First-principles data

the tantalum niobium boride TaNbB2 (space group P4/mmm, No. 123) was studied in r²SCAN, where its calculated density equals 10.11 g cm⁻³, its average nearest-neighbour interatomic distance equals 2.298 Å, its mean interatomic distance between tantalum and its 6 nearest neighbouring atoms equals 2.298 Å and its mean interatomic distance between niobium and its 6 nearest neighbouring atoms equals 2.298 Å.